At the DD-RSH-CAM level, a Ta_Al center in rhombohedral lanthanum aluminate shows a distance from the Ta atom to its nearest neighbour, O (charge -1) of 2.08 Å and a displacement of the Ta atom from the lattice site (charge -1) of 0.00 Å.